First-principles data

According to r2SCAN meta-GGA, a (1 0 0)-oriented Al2BP3 surface (Imm2) (slab thickness = 5.4 Å) has an ionization energy of 5.63 eV.
According to GGA-PBEsol, Cu2ZnSiSSe3 (Cm) (remark: without LO-TO splitting) has a top optical phonon of 448 cm-1.
According to GGA-PBEsol, Mg4BiSbP2O12 (Amm2) (remark: doubtful) has a hole mass (harmonic mean over directions) of 2.740 m_e.
According to GGA-PBEsol, Ag substituting for Ni in SrNi2Zn3 (P6/mmm) (1 in 12) has a substitution energy of 0.25 eV.
At the r2SCAN+SOC level, a (0 0 1)-oriented Nb8Pd surface (Fmmm) (slab thickness = 20.6 Å) shows a density of states within about 0.2 eV of the Fermi level of 1.015 states/eV per atom.
According to GGA-PBEsol, the (100) surface of Pt4ZnAl3 (I4/mmm) (10.0 Å film) has a surface energy of 1.62 J/m2.
At the r2SCAN meta-GGA level, TlCuBiCl6 (C2) (remark: doubtful) shows a mean electron mass of 1.93 m_e.
According to HSE06 hybrid DFT, the (100) surface of RbSrSb (P4/nmm) (5.6 Å film) has a surface energy of 0.31 J/m2.
According to r2SCAN+rVV10, V6CrOs4Ru (Imm2) has an energy of formation of -0.32 eV/atom.
According to N12, a neutral vacancy on the indium sublattice (VIn) (site 2 of 2) in Mg5AgIn4 (P4/mmm) (40-atom host supercell) has a density of states within about 0.4 eV of the Fermi level of 0.371 states/eV per atom.
At the HSE06 hybrid DFT level, the (11-20) surface of IrRhCoCu (P3m1) (6.6 Å film) shows a density of states within about 0.2 eV of the Fermi level of 0.254 states/eV per atom, a spin polarisation near the Fermi level of -2.21 % and a largest spin moment on one atom of 2.344 μB.
At the HSE06 hybrid DFT level, In2Ga2PAs3 (Fmm2) shows a computed widest gap near the Fermi level of 0.877 eV and a computed gap between filled and empty levels of 0.877 eV.
According to r2SCAN+D3(BJ)-ATM, the (010) surface of Sc3NO3 (P21/m) (4.7 Å film) has an electron affinity of 2.70 eV.
At the r2SCAN meta-GGA level, aluminum replacing silicon (AlSi) (site 4 of 4) in HfSi2C3 (P3m1) (dopant: Al, 25%) (remark: doubtful) shows a net spin moment of the cell of 0.094 μB and a largest spin moment on one atom of 0.054 μB.
According to GGA-PBEsol, a neutral vacancy on the iron sublattice (VFe) (next to 4 Fe and 4 Ni) in Fe2NiGa inverse Heusler alloy (supercell size: 32 atoms, reference: pure elements) has a defect formation energy of 1.53 eV.
At the r2SCAN meta-GGA level, a (10-10)-oriented Zr2Ge surface (P-62m) (slab thickness = 6.4 Å) shows a work function of 3.77 eV.